Computed values

ωB97M-V without VV10//ωB97X-D3(BJ) gives gaseous BEt2 (name: diethylboron) (remark: not checked against measurements) a mean static electronic polarizability ⟨α⟩ of 10.9 Å³.